## NbW3S5Te3 (P3m1), -1.5% biaxial strain in the (0001) plane
r2SCAN+D3(BJ) results
DOS near EF (about ±0.4 eV): 0.304 states/eV per atom
total energy per atom referenced to zero strain: 6.749 meV atom⁻¹
avg. in-plane stress (+ = tension): -3.298 GPa

## VCu2 (Immm)
DFT (PBEsol) results
bulk modulus: 184 GPa

## Ta2FeCo2 (Immm)
DFT (PBEsol) results
DOS near EF (about ±0.2 eV): 0.968 states/eV per atom
spin polarisation in the vicinity of the Fermi level: -1.63 %
highest spin magnetic moment among all atomic sites: 1.655 μ_B

## CsCdCoH6 (P312), at 6 GPa
DFT (PBEsol) results
V/N: 12 A^3/atom